Computed values

| crystal | case | method | remark | result |
|---|---|---|---|---|
| amorphous Ga-Zn oxide (Ga:Zn = 1:2) | O atom (bonded to 1 Ga and 2 Zn at 1.84 to 1.89 Å), defect-free, quenched sample 7 | LAK on r2SCAN geometries | such values missed their lab check; a learned potential made the glass | quadrupole coupling C_Q of ¹⁷O 4.12 MHz |
| amorphous In-Zn oxide (In:Zn = 1:2) | O atom (bonded to 2 In and 2 Zn; 3.13 Å from the defect) at an O vacancy holding two H (charge 0; as two H on metals; the missing O was bonded to 1 In and 3 Zn; nearest metals Zn at 1.9 Å, Zn at 2.0 Å, In at 2.1 Å, Zn at 2.7 Å and Zn at 2.9 Å) | LAK on r2SCAN geometries | such values missed their lab check; a learned potential made the glass | quadrupole coupling C_Q of ¹⁷O 2.93 MHz |
| amorphous In-Ga mixed oxide with a molar In-to-Ga ratio of 1:2 | O atom (bonded to 2 In and 2 Ga at 1.97 to 2.25 Å), defect-free quenched configuration #7 | r2SCAN with semicore states | such values missed their lab check; a learned potential made the glass | quadrupole coupling C_Q of ¹⁷O -2.13 MHz |
| amorphous InGaZnO_x (In/Ga/Zn molar ratio 1/3/6) | O atom (bonded to 1 In, 1 Ga and 2 Zn; 2.68 Å from the defect) at an O vacancy holding one H (charge -1; as H on metal; the missing O was bonded to 3 In and 1 Zn; nearest metals In at 2.1 Å, Zn at 2.3 Å, In at 2.4 Å, In at 2.4 Å and In at 3.1 Å) | DFT (r2SCAN) | such values missed their lab check; a learned potential made the glass; it may ionize in a larger cell; metals trap two of the electrons, and in HSE06 such forms are almost never as stable as charge +1 | quadrupole coupling C_Q of ¹⁷O -1.48 MHz; field-gradient asymmetry η 0.48 |
| amorphous InGaZnO_x (In/Ga/Zn molar ratio 1/2/1) | O atom (bonded to 1 In, 1 Ga and 1 Zn; 3.85 Å from the defect) at interstitial H (charge +1; as a hydroxyl; nearest metals Ga at 2.5 Å, Zn at 2.5 Å, Zn at 2.6 Å, In at 2.8 Å and Ga at 3.0 Å) | HSE06 on r2SCAN geometries | such values missed their lab check; a learned potential made the glass | quadrupole coupling C_Q of ¹⁷O 6.39 MHz |
| amorphous InGaZnO_x (In/Ga/Zn molar ratio 3/1/2) | O atom (bonded to 2 In and 2 Zn; 2.97 Å from the defect) at an O vacancy holding one H (charge -1; as H on metal; the missing O was bonded to 3 In and 1 Ga; nearest metals In at 2.0 Å, Ga at 2.1 Å, In at 2.2 Å, In at 2.2 Å and Zn at 3.3 Å) | DFT (r2SCAN) | such values missed their lab check; a learned potential made the glass; it may ionize in a larger cell; metals trap two of the electrons, and in HSE06 such forms are almost never as stable as charge +1 | quadrupole coupling C_Q of ¹⁷O 2.40 MHz; field-gradient asymmetry η 0.73 |
| amorphous In-Zn oxide (In:Zn = 5:1) | O atom (bonded to 3 In and 1 Zn; 2.79 Å from the defect) at an O vacancy holding two H (charge +2; as one H on metal and a hydroxyl; the missing O was bonded to 3 In; nearest metals In at 2.0 Å, In at 2.3 Å, In at 2.7 Å, Zn at 2.8 Å and In at 3.5 Å) | LAK on r2SCAN geometries | such values missed their lab check; a learned potential made the glass | quadrupole coupling C_Q of ¹⁷O 2.66 MHz |
| amorphous In-Ga mixed oxide with a molar In-to-Ga ratio of 1:5 | O atom (bonded to 3 Ga; 3.23 Å from the defect) at an O vacancy (charge +2; the missing O was bonded to 1 In and 2 Ga; nearest metals Ga at 1.9 Å, In at 2.2 Å, Ga at 2.3 Å, Ga at 3.2 Å and Ga at 3.3 Å) | DFT (r2SCAN) | such values missed their lab check; a learned potential made the glass | quadrupole coupling C_Q of ¹⁷O 4.58 MHz; field-gradient asymmetry η 0.59 |
| amorphous In-Ga-Zn oxide (In:Ga:Zn = 2:1:2) | O atom (bonded to 2 In and 2 Ga at 1.83 to 2.58 Å), defect-free, quenched sample 5 | LAK on r2SCAN geometries | such values missed their lab check; a learned potential made the glass | quadrupole coupling C_Q of ¹⁷O 4.11 MHz |
| amorphous InGaZnO_x (In/Ga/Zn molar ratio 4/1/1) | O atom (bonded to 2 In, 1 Ga and 1 Zn at 1.98 to 2.25 Å), defect-free quenched configuration #5 | r2SCAN with semicore states | such values missed their lab check; a learned potential made the glass; the sign means little, as η is near 1 | quadrupole coupling C_Q of ¹⁷O -2.45 MHz |
| amorphous InGaZnO_x (In/Ga/Zn molar ratio 2/3/1) | O atom (bonded to 1 In and 2 Ga; 2.85 Å from the defect) at interstitial H (charge -1; as a hydroxyl; nearest metals Ga at 2.4 Å, Ga at 2.8 Å, Zn at 2.8 Å, In at 2.9 Å and In at 3.1 Å) | HSE06 on r2SCAN geometries | such values missed their lab check; a learned potential made the glass; it may ionize in a larger cell; metals trap two of the electrons, and in HSE06 such forms are almost never as stable as charge +1; includes a lasting rearrangement of the glass | quadrupole coupling C_Q of ¹⁷O 5.74 MHz |
| amorphous Ga-Zn mixed oxide with a molar Ga-to-Zn ratio of 5:1 | O atom (bonded to 3 Ga; 3.33 Å from the defect) at an O vacancy (charge +2; the missing O was bonded to 3 Ga; nearest metals Ga at 2.0 Å, Ga at 2.1 Å, Ga at 2.7 Å, Ga at 2.9 Å and Ga at 3.3 Å) | DFT (r2SCAN) | such values missed their lab check; a learned potential made the glass; includes a lasting rearrangement of the glass | quadrupole coupling C_Q of ¹⁷O 4.48 MHz; field-gradient asymmetry η 0.17 |
| amorphous In-Zn oxide (In:Zn = 2:1) | O atom (bonded to 4 In; 3.65 Å from the defect) at an O vacancy holding one H (charge -1; as H on metal; the missing O was bonded to 3 In and 1 Zn; nearest metals In at 1.9 Å, In at 2.1 Å, In at 2.6 Å, Zn at 2.7 Å and In at 2.9 Å) | LAK on r2SCAN geometries | such values missed their lab check; a learned potential made the glass; it may ionize in a larger cell; metals trap two of the electrons, and in HSE06 such forms are almost never as stable as charge +1 | quadrupole coupling C_Q of ¹⁷O 1.64 MHz |
| amorphous InGaZnO_x (In/Ga/Zn molar ratio 1/4/1) | O atom (bonded to 1 In and 2 Ga; 3.48 Å from the defect) at interstitial H (charge +1; as a hydroxyl; nearest metals Ga at 2.4 Å, In at 2.7 Å, Ga at 3.0 Å, Zn at 3.1 Å and Ga at 3.4 Å) | HSE06 on r2SCAN geometries | such values missed their lab check; a learned potential made the glass | quadrupole coupling C_Q of ¹⁷O 7.14 MHz |
| amorphous InGaZnO_x (In/Ga/Zn molar ratio 3/2/1) | O atom (bonded to 2 In and 1 Ga; 3.54 Å from the defect) at an O vacancy holding one H (charge +1; as H on metal; the missing O was bonded to 1 In, 2 Ga and 1 Zn; nearest metals Ga at 1.9 Å, In at 2.4 Å, Zn at 2.5 Å, Ga at 2.6 Å and Ga at 3.5 Å) | LAK on r2SCAN geometries | such values missed their lab check; a learned potential made the glass | quadrupole coupling C_Q of ¹⁷O 2.00 MHz |
| amorphous In-Zn mixed oxide with a molar In-to-Zn ratio of 1:3 | O atom (bonded to 1 In and 3 Zn; 3.33 Å from the defect) at an O vacancy (charge 0; the missing O was bonded to 4 Zn; nearest metals Zn at 1.2 Å, Zn at 1.5 Å, Zn at 2.6 Å, Zn at 3.0 Å and Zn at 3.0 Å) | HSE06 on r2SCAN geometries | such values missed their lab check; a learned potential made the glass; it may ionize in a larger cell; includes a lasting rearrangement of the glass | quadrupole coupling C_Q of ¹⁷O 2.27 MHz |
| amorphous Ga2O3 | O atom (bonded to 3 Ga; 3.06 Å from the defect) at interstitial H (charge -1; as H on metal; nearest metals Ga at 1.6 Å, Ga at 1.9 Å, Ga at 2.9 Å, Ga at 3.0 Å and Ga at 3.4 Å) | DFT (r2SCAN) | such values missed their lab check; a learned potential made the glass; usually not the lowest form at this charge; includes a lasting rearrangement of the glass | quadrupole coupling C_Q of ¹⁷O 5.80 MHz; field-gradient asymmetry η 0.42 |
| amorphous Ga-Zn mixed oxide with a molar Ga-to-Zn ratio of 2:1 | O atom (neighbours Ga at 1.83 Å (which has 4 O), Ga at 1.87 Å (4 O), Zn at 1.97 Å (4 O); 2.84 Å from the defect) at an O vacancy holding one H (charge +1; as H on metal; the missing O was bonded to 3 Ga; nearest metals Ga at 1.8 Å, Ga at 1.9 Å, Ga at 2.9 Å, Ga at 3.5 Å and Zn at 3.5 Å) | HSE06 on r2SCAN geometries | such values missed their lab check; a learned potential made the glass; the sign means little, as η is near 1 | quadrupole coupling C_Q of ¹⁷O 5.84 MHz; field-gradient asymmetry η 0.95 |
| amorphous InGaZnO_x (In/Ga/Zn molar ratio 1/3/2) | O atom (bonded to 2 Ga and 1 Zn; 2.69 Å from the defect) at an O vacancy holding one H (charge +1; as H on metal; the missing O was bonded to 2 Ga and 2 Zn; nearest metals Zn at 1.7 Å, Ga at 1.9 Å, Ga at 2.3 Å, Zn at 2.4 Å and Ga at 3.4 Å) | LAK on r2SCAN geometries | such values missed their lab check; a learned potential made the glass | quadrupole coupling C_Q of ¹⁷O 4.09 MHz |
| amorphous InGaZnO_x (In/Ga/Zn molar ratio 3/1/1) | O atom (bonded to 3 In and 1 Zn; 2.70 Å from the defect) at an O vacancy holding one H (charge -1; as H on metal; the missing O was bonded to 4 In; nearest metals In at 2.1 Å, In at 2.1 Å, In at 2.5 Å, In at 2.6 Å and In at 2.8 Å) | HSE06 on r2SCAN geometries | such values missed their lab check; a learned potential made the glass; it may ionize in a larger cell; metals trap two of the electrons, and in HSE06 such forms are almost never as stable as charge +1 | quadrupole coupling C_Q of ¹⁷O 2.47 MHz |
| amorphous In-Ga mixed oxide with a molar In-to-Ga ratio of 3:1 | O atom (bonded to 3 In and 1 Ga; 3.41 Å from the defect) at interstitial H (charge +1; as a hydroxyl; nearest metals Ga at 2.5 Å, In at 2.5 Å, In at 2.6 Å, In at 2.6 Å and In at 3.1 Å) | DFT (r2SCAN) | such values missed their lab check; a learned potential made the glass | quadrupole coupling C_Q of ¹⁷O -3.01 MHz; field-gradient asymmetry η 0.80 |
| non-crystalline InGaZnO4 formed by cooling at 270 kelvin per picosecond | O atom (bonded to 2 In and 1 Ga; 3.38 Å from the defect) at an O vacancy with one H 4.6 Å away (charge +1; as H on metal; the missing O was bonded to 1 In and 3 Zn; the metals nearest to the vacant site are Zn at 1.9 Å, Zn at 2.3 Å, In at 2.6 Å, Zn at 2.9 Å and Ga at 3.2 Å) | LAK on r2SCAN geometries | such values missed their lab check; a learned potential made the glass; includes a lasting rearrangement of the glass | quadrupole coupling C_Q of ¹⁷O 1.99 MHz |
| amorphous In-Zn mixed oxide with a molar In-to-Zn ratio of 1:1 | O atom (bonded to 1 In and 2 Zn at 1.94 to 2.04 Å), defect-free quenched configuration #7 | r2SCAN with semicore states | such values missed their lab check; a learned potential made the glass | quadrupole coupling C_Q of ¹⁷O 4.82 MHz |
| amorphous In-Zn mixed oxide with a molar In-to-Zn ratio of 1:5 | O atom (bonded to 1 In and 3 Zn; 3.10 Å from the defect) at an O vacancy holding one H (charge +1; as H on metal; the missing O was bonded to 1 In and 3 Zn; nearest metals Zn at 2.1 Å, Zn at 2.2 Å, Zn at 2.4 Å, In at 2.4 Å and Zn at 3.1 Å) | LAK on r2SCAN geometries | such values missed their lab check; a learned potential made the glass | quadrupole coupling C_Q of ¹⁷O -2.87 MHz |
| amorphous InGaZnO_x (In/Ga/Zn molar ratio 2/1/3) | O atom (bonded to 2 Ga and 1 Zn; 3.64 Å from the defect) at interstitial H (charge -1; as H on metal; nearest metals Zn at 1.6 Å, In at 1.9 Å, Zn at 2.4 Å, Zn at 2.5 Å and Ga at 2.9 Å) | DFT (r2SCAN) | such values missed their lab check; a learned potential made the glass; usually not the lowest form at this charge | quadrupole coupling C_Q of ¹⁷O 5.32 MHz; field-gradient asymmetry η 0.41 |
| amorphous In2O3 | O atom (bonded to 4 In; 3.20 Å from the defect) at an O vacancy holding two H (charge +2; as one H on metal and a hydroxyl; the missing O was bonded to 4 In; nearest metals In at 2.1 Å, In at 2.1 Å, In at 2.4 Å, In at 2.6 Å and In at 3.5 Å) | DFT (r2SCAN) | such values missed their lab check; a learned potential made the glass | quadrupole coupling C_Q of ¹⁷O -2.46 MHz; field-gradient asymmetry η 0.68 |
| amorphous InGaZnO_x (In/Ga/Zn molar ratio 10/1/1) | O atom (bonded to 4 In at 2.09 to 2.25 Å), defect-free quenched configuration #5 | r2SCAN with semicore states | such values missed their lab check; a learned potential made the glass | quadrupole coupling C_Q of ¹⁷O -2.11 MHz |
| amorphous Ga-Zn mixed oxide with a molar Ga-to-Zn ratio of 1:1 | O atom (bonded to 3 Ga and 1 Zn at 1.91 to 2.04 Å), defect-free quenched configuration #3 | r2SCAN with semicore states | such values missed their lab check; a learned potential made the glass | quadrupole coupling C_Q of ¹⁷O 1.13 MHz |
| amorphous InGaZnO_x (In/Ga/Zn molar ratio 5/1/3) | O atom (neighbours Zn at 1.93 Å (which has 4 O), Zn at 1.98 Å (4 O), Zn at 2.00 Å (4 O), In at 2.35 Å (5 O); 3.05 Å from the defect) at an O vacancy holding one H (charge +1; as H on metal; the missing O was bonded to 3 In and 1 Zn; nearest metals Zn at 1.9 Å, In at 2.1 Å, In at 2.2 Å, In at 2.8 Å and Zn at 3.0 Å) | HSE06 on r2SCAN geometries | such values missed their lab check; a learned potential made the glass | quadrupole coupling C_Q of ¹⁷O 5.64 MHz; field-gradient asymmetry η 0.46 |
| amorphous InGaZnO_x (In/Ga/Zn molar ratio 5/1/6) | O atom (bonded to 1 In, 1 Ga and 2 Zn; 2.96 Å from the defect) at interstitial H (charge +1; as a hydroxyl; nearest metals In at 2.4 Å, Zn at 2.5 Å, In at 2.6 Å, In at 2.7 Å and In at 3.0 Å) | HSE06 on r2SCAN geometries | such values missed their lab check; a learned potential made the glass | quadrupole coupling C_Q of ¹⁷O -2.01 MHz |
| amorphous Ga-Zn mixed oxide with a molar Ga-to-Zn ratio of 1:5 | O atom (neighbours Ga at 1.81 Å (which has 3 O), Zn at 1.93 Å (4 O), Zn at 1.98 Å (4 O); 2.87 Å from the defect) at an O vacancy holding one H (charge +1; as H on metal; the missing O was bonded to 1 Ga and 3 Zn; nearest metals Zn at 1.9 Å, Ga at 2.0 Å, Zn at 2.0 Å, Zn at 2.4 Å and Zn at 3.1 Å) | LAK on r2SCAN geometries | such values missed their lab check; a learned potential made the glass | quadrupole coupling C_Q of ¹⁷O 4.75 MHz; field-gradient asymmetry η 0.13 |